optB88-vdW run on trigonal HfSnSe4 in P-3m1, +2% biaxial strain parallel to (0001), zero out-of-plane strain (remark: without LO-TO splitting) finished: maximum zone-center phonon frequency (no LO-TO splitting) = 237 1/cm
HSE06+D3 run on CSe2 in P42/mnm, at 2 GPa finished: calculated VBM–CBM gap = 2.4 eV